Computed values

Task: estimate the DFT-r2SCAN result for TiTaGaC (space group P-3m1).
Answer: reflectance at 589 nm 47.51 %, refractive index at 589 nm 3.418, extinction coefficient at 589 nm 2.555, refractive index at 193 nm 1.770 and extinction coefficient at 193 nm 2.459

Q: What does DFT-PBEsol give for La$_5$Pb$_3$Zn (space group P6$_3$/mcm)?
A: The density of states within about 0.4 eV of the Fermi level is 1.134 states/eV per atom.